DFT results

When MgZnSb2O7 (C2) is calculated with PBEsol+D3(BJ) (remark: doubtful: it includes the strain energy of another functional's geometry), the energy relative to the composition-weighted average of Mg2Sb2O7 and Zn2Sb2O7 in their C2/m forms is 1.343 meV atom⁻¹.